{"compound": "K2PdBr5", "space_group": "P4/mmm", "method": "HSE", "theoretical direct gap E_g^dir [eV]": 0.88}